Computed values

1. gaseous IrClBr2, name: dibromochloroiridium: binary-encounter-Bethe (BEB) theory on G0W0 levels//ωB97X-D3(BJ) (remark: not checked against measurements) electron-impact TICS at 70 eV 18.1 Å², electron-impact TICS at 100 eV 17.2 Å², electron-impact TICS at 200 eV 13.2 Å², electron-impact TICS at 500 eV 7.60 Å², electron-impact TICS at 1000 eV 4.56 Å²
2. F/a-SiO2 at 4.1 F atoms nm⁻², C atom (bonded to 2 H, N and C; one of 4 alike) of intact adsorbed Hf(NEtMe)4, 0.69 nm⁻² coverage: r²SCAN ΔSCF on r²SCAN+rVV10 geometries (remark: its lab check passed, but had no case like this; one small patch, and a learned potential made the glass; the surface is metastable, as it has a lower form) E_B(C 1s) (adsorbate-free surface E_vac = 0, calibrated to one experimental line) 291.30 eV
3. gas-phase ligand exchange MoCp2Cl2 + AlCl3 → MoCpCl3 + AlCpCl2: ωB97M-V//ωB97X-D3(BJ) (remark: not checked against measurements) ΔH_r(T = 298 K) 105.8 kJ mol⁻¹, reaction Gibbs free energy (T = 100 °C, p = 1 bar) 87.4 kJ mol⁻¹, reaction Gibbs free energy (T = 200 °C, p = 1 bar) 82.9 kJ mol⁻¹, reaction Gibbs free energy (T = 300 °C, p = 1 bar) 78.4 kJ mol⁻¹, reaction Gibbs free energy (T = 400 °C, p = 1 bar) 73.9 kJ mol⁻¹
4. gaseous AlCl3(AsH3), name: (arsine)trichloroaluminium: G0W0@ωB97X-D3(BJ)//ωB97X-D3(BJ) (remark: not checked against measurements) ionisation energy of occupied level 8, counted from the highest, degenerate levels grouped 15.4 eV, ionisation energy of occupied level 9, counted from the highest, degenerate levels grouped 22.7 eV, ionisation energy of occupied level 10, counted from the highest, degenerate levels grouped 24.5 eV, ionisation energy of occupied level 11, counted from the highest, degenerate levels grouped 24.9 eV
5. Sb-substituted Si3Ge (P-4m2, 1.04% of Si atoms replaced, dopant density 3.8×10²⁰ cm⁻³), ordered-alloy crystal, periodically repeated neutral dopant, C2v site next to 2 Si and 2 Ge, fixed undoped r2SCAN cell, no spin–orbit coupling: r2SCAN meta-GGA (remark: not checked against measurements; another form is close in energy, and other methods may prefer it; the sampled k-points may miss some valleys) Fermi level position above the CBM 0.298 eV
6. 4H-SiC, pair made of chlorine substituting for carbon and vanadium substituting for silicon, in the hh configuration (C on h, Si on h), M = 2 μB (q = 0) and 3 μB (q = -1), metastable structure at q = 0: HISS (remark: the spin is unsure; depends on the cell's size) total mass-weighted distortion ΔQ (0/-1) 1.02 amu^½ Å, largest shift in atomic position between the relaxed 0 and -1 charge states 0.13 Å
7. hydroxylated h-La2O3(0001) with 10.0 OH nm⁻², Mo atom (bonded to 6 F, and to O of the surface) of intact adsorbed MoF6, 0.83 nm⁻² coverage: PBEsol ΔSCF on r²SCAN+rVV10 geometries (remark: not checked against measurements; one of several forms of this termination; the surface is metastable, as it has a lower form; a bond of the surface opens; a little less sure, as it converged slowly; less sure for a transition metal in a compound) ΔE_B(Mo 3d5/2) relative to Mo bound to 6 F in MoF6(g) -6.05 eV
8. a-In-Ga-O (cation ratio In:Ga = 1:2), Ga atom (bonded to 5 O; 3.65 Å from the defect) at an O vacancy (charge +2; the missing O was bonded to 2 Ga; nearest metals Ga at 1.9 Å, Ga at 2.7 Å, Ga at 2.8 Å, In at 2.8 Å and Ga at 3.1 Å): r2SCAN meta-GGA (remark: not checked against measurements; a learned potential made the glass; without the cell's charged background, about 0.2 eV higher per unit of positive charge; with the core hole its sign may differ) initial-state Ga 1s core-level shift (CLS) from the mean Ga binding energy in the defect-free film 0.00 eV, ΔE_B(Ga 1s, initial state) with respect to the same site in the defect-free cell -0.02 eV
9. single Co interstitial in silicon-rich amorphous SiN:H with 13% H content, +1 charge state, average over supercells: r2SCAN meta-GGA (remark: the glass is a bond-switching model) total spin magnetic moment at the initial NEB endpoint 1 μB, nearest-neighbor distance of Co in the initial state of migration 1.67 Å, strain energy of the amorphous host at the initial state of the hop 1.84 eV
10. pristine NiSi(010) in the Pnma setting with b as the smallest lattice parameter, N atom (bonded to 2 C and Zr, and to Si of the surface; one of 2 alike) of intact adsorbed ZrCp(NMe2)3, 0.44 nm⁻² coverage: PBEsol ΔSCF on r²SCAN+rVV10 geometries (remark: not checked against measurements; the thin slab distorts; the surface is metastable, as it has a lower form; partly dissociated, with a bond stretched by over 18%) core-level N 1s binding-energy shift (relative to N bonded to 2 C and Zr in gaseous ZrCp(NMe2)3, a mean over 3 such atoms, after adding the adsorbate-free surface's work function) 0.82 eV
11. m-ZrO2, Ge_Zr-Hf_Zr complex, charge +1, spin 1/2, about C1 symmetry, nucleus: Hf with 7 O at 2.02 to 2.26 Å, part of the defect, 2.13 Å from the atom with the most spin: HSE06 hybrid DFT Voronoi atomic spin population ρ -0.014 electrons, site-projected net spin of s character (PAW sphere) -0.001 electrons, l = 1 component of the spin population in the atom's PAW sphere -0.001 electrons, N_d↑ − N_d↓ in the atom's PAW sphere -0.013 electrons
12. a-Ga-Zn-O (cation ratio Ga:Zn = 5:1), Zn atom (bonded to 4 O; 3.10 Å from the defect) at an O vacancy with two H 2.7 and 4.2 Å away (charge +2; as one H on metal and a hydroxyl; the missing O was bonded to 3 Ga; the metals nearest to the vacant site are Ga at 2.0 Å, Ga at 2.1 Å, Ga at 2.4 Å, Ga at 2.8 Å and Ga at 3.4 Å): r2SCAN meta-GGA (remark: such values missed their lab check; a learned potential made the glass) C_Q(⁶⁷Zn) -12.2 MHz, electric field gradient asymmetry parameter 0.50
13. MoC (P-6m2), Ni migration by the interstitial mechanism: optB86b-vdW on r²SCAN geometries (remark: not checked against measurements) in-plane migration barrier, (001) plane 2.53 eV, upper bound on the barrier to 3D long-range migration, E_m 4.49 eV, dissolution energy of Ni at the rate-limiting saddle point (reference: bulk nickel) 7.49 eV
14. gas-phase formation of PtHF5 and SiF(CH3)3 from PtF6 and SiH(CH3)3 via ligand exchange: PW6B95-D3(BJ)//ωB97X-D3(BJ) (remark: not checked against measurements; a species has a lower, rearranged form; strong spin-orbit coupling is left out) ΔH_r(T = 298 K) -255.0 kJ mol⁻¹
15. additional S atom in a-Ru50Ta50, in one cell, at the highest saddle of the easiest endless path, with nearby atoms Ru 2.30, Ta 2.32, Ta 2.34, Ta 2.41, Ru 2.64, Ta 2.66, Ta 2.89 Å away: r2SCAN meta-GGA (remark: a learned potential made the glass; no mode is imaginary here, as the unstable one also moves the host) vibration frequency of the softest of the three sulfur modes in a static host 145 cm⁻¹, vibrational wavenumber of S in the frozen host (intermediate of three modes) 350 cm⁻¹, vibrational frequency ν_max of S (highest of 3 modes, fixed host) 465 cm⁻¹
16. bare MgO(100), Ta atom (bonded to 5 Cl, and to O of the surface) of intact adsorbed TaCl5, coverage 0.71 per nm²: HSE06 ΔSCF on r²SCAN+rVV10 geometries (remark: not checked against measurements; a bond of the surface opens; less sure, as electrons probably drifted into a level that the hole pulls down; less sure for a transition metal in a compound) ΔE_B(Ta 4f7/2) relative to Ta bound to 5 Cl in TaCl5(g) -2.44 eV
17. intermediate of the gas-phase ligand exchange TaH3Cp2 + AlH3 → TaH4Cp + AlH2Cp, 2S+1 = 1, both reactant-side and product-side bonds present: ωB97X-D3(BJ) separation of the aluminum and carbon atoms between which the reaction forms a bond 2.24 Å, bond order (Mayer) of the Al–C bond formed on going from reactants to products 1.76
18. interstitial H atom near the interface of Al0.5Ga0.5N strained in-plane to GaN(0001), 5.3 Å inside GaN from interface 1, where its (0001) Ga face meets Al0.5Ga0.5N, bonds to 1 N in charge state +1 and to 3 Ga in charge state -1: r2SCAN meta-GGA (remark: one site in one model; a metastable level in HSE06; the same calculation in HSE06 missed its lab check) (0/-1) charge transition level above the VBM of GaN 1.50 eV
19. non-crystalline In–Ga–Zn oxide with [In]:[Ga]:[Zn] = 4:1:1, Zn atom (bonded to 4 O at 1.84 to 2.05 Å), pristine structure from quench run 6: r2SCAN meta-GGA (remark: such values missed their lab check; a learned potential made the glass) C_Q(⁶⁷Zn) -28.4 MHz, electric field gradient asymmetry parameter 0.56
20. clean Ni(111) single-crystal surface, ordered monolayer of the carboxylic acid C12H25NO2 (R-COOH → RCOO* + ½ H2, R = 11-aminoundecyl), packing density 4.81 molecules/nm², 1 per supercell: BEEF-vdW on rev-vdW-DF2 geometries (remark: not checked against measurements; uncertain by about 0.2 μB) FM slab spin moment difference, coated minus uncoated 0.2 μB per molecule
21. α-Al2O3 (R-3c), V on Al's site, neutral, 2 unpaired electrons, 1e20 defects/cm³: PBEsol (partly with r²SCAN force constants) + T-matrix and Boltzmann transport (remark: the same calculation in r2SCAN missed its lab check; leaves out scattering by the defect's spin or reorientation; sensitive to a small gap between the defect's levels) average inverse relaxation time for phonon-defect scattering at 2 THz 0.21 ns⁻¹, average inverse relaxation time for phonon-defect scattering at 3 THz 1.2 ns⁻¹, average inverse relaxation time for phonon-defect scattering at 4 THz 4.8 ns⁻¹, average inverse relaxation time for phonon-defect scattering at 6 THz 59 ns⁻¹, average inverse relaxation time for phonon-defect scattering at 8 THz 76 ns⁻¹, average inverse relaxation time for phonon-defect scattering at 12 THz 67 ns⁻¹
22. cubic CaF2, Y_Ca center, net spin moment: 0 μB for charge +1, 1 μB for charge 0: r2SCAN meta-GGA (remark: one charge is never the lowest (negative U)) total mass-weighted distortion ΔQ (+1/0) 2.49 amu^½ Å, largest shift in atomic position between the relaxed +1 and 0 charge states 0.17 Å
23. dissociation of adsorbed SiF2CH3 into adsorbed SiFCH3 and adsorbed F on the Si-terminated (021) surface of ZrSi2 (c < a < b setting): harmonic transition-state theory on RPBE//rev-vdW-DF2 log10 of the rate constant of the forward reaction in s⁻¹ at 200 °C -0.9, log10 of the rate constant of the forward reaction in s⁻¹ at 300 °C 1.4, log10 of the rate constant of the forward reaction in s⁻¹ at 400 °C 3.0, log₁₀(k_−1/s⁻¹), reverse step, per site with θ = 1 for each reacting adsorbate, T = 300 °C 1.8
24. Ru (P6_3/mmc), Co impurity on the (0001) surface, A-type step (close-packed, square microfacet) on the unreconstructed stepped (01-19) surface, terraces averaging 10.5 Å in width between alternating A- and B-type steps, substitutional Co on a first-layer Ru site at the terrace center, 1 Co per 8.1 Å of step length: DFT (PBEsol) Co magnetic moment 1.2 μB